Simulation summary

Calculations on ordered HfSe0.4S2.6 (P2_1/m, monoclinic) with derived from a calculation of effective masses (r2SCAN on HSE06+D3's structure, without spin-orbit coupling) yield a lightest in-plane electron effective mass (r2SCAN) of 0.14 m0 and a r2SCAN in-plane m*e,max/m*e,min of 10.8.